## hafnium(IV) oxide (space group Pca2_1), Sr_Hf–Sr_Hf, charge 0, spin 1, about C1 symmetry, nucleus: Sr with 8 O at 2.32 to 3.02 Å, part of the defect, 2.32 Å from the atom with the most spin
r2SCAN on HSE06 geometries results
remark: the electron may be partly the host's own
quadrupole coupling eQVzz/h of ⁸⁷Sr: 49.9 MHz
net spin on the atom (in its Voronoi cell): 0.028 electrons

## Si–H bond cleavage in SiH(OH)2-H by H2O in aqueous solution, 3 further explicit waters, in pure water, associative path
ωB97M-V/SMD//B3LYP-D4 results
remark: this method missed its lab check
Gibbs energy of the reactant complex relative to the separated reactants (25 °C): 12.7 kJ/mol
Gibbs energy of the intermediate relative to the separated reactants (adduct, 25 °C): 80.8 kJ/mol
Gibbs energy of the second transition state relative to the separated reactants (Si-H breaks and H transfer, 25 °C): 103.5 kJ/mol
Gibbs energy of the product complex relative to the separated reactants (25 °C): -79.4 kJ/mol

## α-cristobalite SiO2(101) slab bearing 4.9 single silanols (≡Si-OH) per square nanometer of surface, band of the O-H stretch of hydrogen-bonded OH bonded to Si (the higher in wavenumber of 2 such; one mode per cell) at the reacting site after the step O-H* + SiMe3(NC4H8) → O-SiMe2(NC4H8)* + CH4, 1.6 nm² cell
r2SCAN+rVV10 results
remark: such values missed their lab check in r2SCAN+rVV10; the product may have lower forms; rough for a hydrogen-bonded group
anharmonic wavenumber (Morse estimate): 3330 cm-1

## H in place of one Ru atom 2.3 Å below the stepped Ru(10-15) surface, H sits at the side of the vacancy, whose formation is included
rev-vdW-DF2 results
remark: metastable, as the impurity lies lower away from the site
height of H above the clean surface's top atoms: -3.39 Å
displacement of H from the lattice site: 1.15 Å
distance from H to the nearest Ru: 1.86 Å
Bader charge of H: -0.14 e
largest displacement of a host atom: 0.18 Å

## gallium mononitride, V_N–Li_Ga, charge 0, spin 1/2, about Cs symmetry, nucleus: Li with 3 N at 1.95 to 1.96 Å, part of the defect, 3.51 Å from the atom with the most spin
HSE06 results
remark: this charge is never the stable one
isotropic ⁷Li hyperfine coupling a: -1.06 MHz
axial ⁷Li hyperfine coupling b (A∥ = a + 2b): 1.19 MHz
quadrupole coupling eQVzz/h of ⁷Li: -0.43 MHz
field-gradient asymmetry η: 0.01
net spin on the atom (in its Voronoi cell): 0.057 electrons
net p spin on the atom (in its PAW sphere): 0.001 electrons

## Mo(110) (clean), band of the symmetric Mo-Si stretch of SiH bonded to four Mo (one mode per cell) at the reacting site after the step SiH2Cl* → SiH2* + Cl* (earlier: SiH2Cl2 dissociates at its bond to Cl), 1.1 nm² cell
r2SCAN+rVV10 results
remark: such values missed their lab check in r2SCAN+rVV10; the product may have lower forms
harmonic wavenumber: 379 cm-1
harmonic wavenumber with D in place of H: 371 cm-1

## the reaction AlH(CH3)2* → Al(CH3)2* + H* on Al/Sc-terminated Al3Sc(111) precovered with 10.3 Sc per nm², 1.16 nm² cell
optB88-vdW//rev-vdW-DF2 results
remark: this method puts whole depositions too far uphill; the program warned about an electronic state; it may split as it lands
reaction energy (each species adsorbed separately): -0.51 eV

## amorphous In-Ga-Zn-O (In:Ga:Zn = 1:3:6), O atom (bonded to 1 Ga and 2 Zn; 3.58 Å from the defect) at an O vacancy (charge +2; the missing O was bonded to 2 Ga and 1 Zn; nearest metals Ga at 1.6 Å, Ga at 2.0 Å, Zn at 2.4 Å, Ga at 3.3 Å and Zn at 3.3 Å)
HSE06 on r2SCAN geometries results
remark: such values missed their lab check; a learned potential made the glass; includes a lasting rearrangement of the glass
quadrupole coupling C_Q of ¹⁷O: 3.90 MHz

## amorphous In-Ga oxide (In:Ga = 3:1), O atom (bonded to 3 In and 1 Ga; 3.42 Å from the defect) at an O vacancy (charge +2; the missing O was bonded to 3 In; nearest metals In at 2.2 Å, In at 2.3 Å, In at 2.4 Å, Ga at 3.6 Å and Ga at 3.8 Å)
r2SCAN results
remark: not checked against measurements; a learned potential made the glass; includes a lasting rearrangement of the glass; without the cell's charged background, about 0.2 eV higher per unit of positive charge; with the core hole its sign may differ
initial-state O 1s binding-energy shift (relative to its element's mean in the defect-free film): 0.35 eV
initial-state O 1s binding-energy shift (relative to the same atom without the defect): 0.30 eV

## B at the Σ17 (530)[001] symmetric tilt grain boundary in bcc W, interstitial, 1.14 solute atoms per nm²
r2SCAN results
shortest B-W distance: 2.23 Å
Bader charge of the B solute: -1.13 e
expansion normal to the boundary, relative to the clean one: 0.03 Å

## bixbyite Y2O3(111) with 4.6 O nm⁻² substituted by S, starting from the clean surface, reaction O(surface) + H2S(g) → S(surface) + H2O(g), 1.94 nm² cell
(RPA+rSE)@PBEsol//r2SCAN+rVV10 results
remark: not checked against measurements; a rebuilt layer, which a real surface needn't reach; rSE may overbind here
mean reaction energy (from zero up to this coverage): 0.27 eV

## Cu(100) (clean surface), O atom (bonded to H and C, and to 2 Cu of the surface) of intact adsorbed iPrOH, coverage 0.99 per nm²
r2SCAN+rVV10 results
bond length O-H: 0.97 Å
bond length O-C: 1.47 Å
shortest bond length O-Cu (to the surface): 2.23 Å
longest bond length O-Cu (to the surface): 2.24 Å
height above the adsorbate-free surface's top heavy atom: 1.9 Å

## amorphous In-Ga-Zn-O (In:Ga:Zn = 4:1:1), Zn atom (neighbours O at 1.94, 1.96 and 2.22 Å; H at 1.60 Å; nearest metal In at 2.79 Å; 1.6 Å from the defect) at an O vacancy with one H 2.9 Å away (charge -1; as H on metal; the missing O was bonded to 3 In and 1 Zn; the metals nearest to the vacant site are In at 1.9 Å, In at 2.1 Å, Zn at 2.2 Å, In at 2.2 Å and In at 3.6 Å)
HSE06 on r2SCAN geometries results
remark: such values missed their lab check; a learned potential made the glass; it may ionize in a larger cell; metals trap two of the electrons, and in HSE06 such forms are almost never as stable as charge +1
quadrupole coupling C_Q of ⁶⁷Zn: 26.5 MHz
field-gradient asymmetry η: 0.19

## reaction Ni(tmeda)Cl* → NiCl* + tmeda* on Ni/Si-terminated NiSi(010) (axes b < a < c), tmeda: tetramethylethylenediamine
r2SCAN+rVV10//rev-vdW-DF2 results
remark: this method puts whole depositions too far uphill
reaction energy (each species adsorbed separately): -0.33 eV

## ceria (CeO2) (space group Fm-3m), Sc on Ce's site, net spin 2 μB at charge +1 and 1 μB at charge 0
HISS + one-dimensional multiphonon theory with HSE06 coupling results
remark: the same atoms are lower as another defect; the carrier changes its orbital on the way; from an extrapolated curve; such values missed their lab check badly, and real capture can be far faster
direct multiphonon capture cross-section at 300 K (hole capture at charge 0): 1.7e-14 cm²

## diffusion of the interstitial H along the coincidence interface of tetragonal MoSi2(110) with TiN(001), matched at 6:12 surface cells, rotated by 1.7°, TiN strained by 2.7% and -3.8%
r2SCAN results
remark: this method missed its lab check; an idealized interface
migration barrier (along [-111]): 0.83 eV
migration barrier (in the plane, perpendicular to [-111]): 0.83 eV
migration barrier in the easiest direction minus the bulk's: 0.47 eV
migration barrier in the easiest direction minus the bulk's, plus the segregation energy: -0.56 eV

## carbon (space group Fd-3m), Ni_C, charge +2, no free-carrier scattering, 1e20 defects/cm³
r2SCAN + T-matrix and Boltzmann transport results
remark: this method missed its lab check on dopants that give free carriers
mean phonon-defect scattering rate from the force-constant change alone (4 THz): 0.27 ns⁻¹
mean phonon-defect scattering rate from the force-constant change alone (6 THz): 1.5 ns⁻¹
mean phonon-defect scattering rate from the force-constant change alone (8 THz): 5.6 ns⁻¹
mean phonon-defect scattering rate from the force-constant change alone (12 THz): 150 ns⁻¹
mean phonon-defect scattering rate from the force-constant change alone (16 THz): 120 ns⁻¹
mean phonon-defect scattering rate from the force-constant change alone (24 THz): 100 ns⁻¹

## amorphous In-Ga-Zn-O (In:Ga:Zn = 1:3:2), In atom (bonded to 5 O; 2.82 Å from the defect) at interstitial H (charge -1; as a hydroxyl; nearest metals Ga at 2.4 Å, Ga at 2.7 Å, Ga at 2.7 Å, Zn at 2.7 Å and Zn at 2.7 Å)
r2SCAN results
remark: not checked against measurements; a learned potential made the glass; metals trap two of the electrons, and in HSE06 such forms are almost never as stable as charge +1; includes a lasting rearrangement of the glass; without the cell's charged background, about 0.2 eV higher per unit of positive charge; with the core hole its sign may differ
initial-state In 1s binding-energy shift (relative to its element's mean in the defect-free film): 0.26 eV
initial-state In 1s binding-energy shift (relative to the same atom without the defect): 0.15 eV

## conversion of adsorbed Ir(cod) into adsorbed Ir(cyclo[CH2CH2CHCHCH2CHCHCH]) and adsorbed H on Ir(100), cod: 1,5-cyclooctadiene
r2SCAN+rVV10//rev-vdW-DF2 results
remark: this method puts whole depositions too far uphill
reaction energy (each species adsorbed separately): -0.19 eV

## bare Rh(111), ordered monolayer of the carboxylic acid C5H10O2 (R-COOH → RCOO* + ½ H2, R = butyl)
r2SCAN+rVV10 on rev-vdW-DF2 geometries results
remark: this kind of calculation missed its lab check
packing density with the lowest energy per molecule (out of 4.02, 4.6 and 5.36): 4.60 molecules/nm²

## Ni (space group Fm-3m), free-standing 1.2 nm thick (111) film, 6 atomic layers, 300 K, current along [1-21]
RPBE on rescaled PBEsol geometries results
remark: not checked against measurements
ballistic conductance per width: 23.4 G₀/nm
ballistic conductance per cross-sectional area: 1.48 ×10¹⁵ S/m²
ratio to the bulk's ballistic conductance per area: 0.852
ratio to the bulk's conductivity (at the same constant relaxation time): 0.876
share of the ballistic conductance in the majority spin channel: 32 %

## vacant Si site on the Si–W-terminated (103) surface of the C11b phase of WSi2, ideal cut
r2SCAN + transition-state theory with r2SCAN vibrations results
remark: this method missed its lab check on pure metals' adatoms; this ideal face wouldn't be stable in equilibrium; may not be converged with the cell's size
log10 of the surface mass-transport diffusivity δD in cm³/s at 100 °C (along [010], stoichiometric crystal): -39.4
log10 of the surface mass-transport diffusivity δD in cm³/s at 300 °C (along [010], stoichiometric crystal): -29.4
log10 of the surface mass-transport diffusivity δD in cm³/s at 400 °C (along [010], stoichiometric crystal): -26.6

## β-gallium sesquioxide (space group C2/m), In_Ga–Be_Ga, charge +1, spin 1, on the Ga site with 4 O at a mean 1.84 Å and the Ga site with 6 O at a mean 2.00 Å, about C1 symmetry, nucleus: Be with 4 O at 1.60 to 1.76 Å, part of the defect, 1.76 Å from the atom with the most spin
r2SCAN on HSE06 geometries results
isotropic ⁹Be hyperfine coupling a: 3.28 MHz
axial ⁹Be hyperfine coupling b (A∥ = a + 2b): 0.54 MHz
quadrupole coupling eQVzz/h of ⁹Be: -0.81 MHz
net spin on the atom (in its Voronoi cell): -0.016 electrons

## AlH(CH3) adsorbed on the Al-terminated (100) face of RuAl after preadsorption of 11.2 CO species per nm², 1.07 nm² cell
optB88-vdW//rev-vdW-DF2 results
remark: the same calculation in rev-vdW-DF2 missed its lab check on clean surfaces; the layer rearranges into a higher form than its reference, and a lower one may exist; an adsorbed state may be short-lived; it binds differently on the clean surface
change in adsorption energy from the clean surface (positive if weaker): 0.62 eV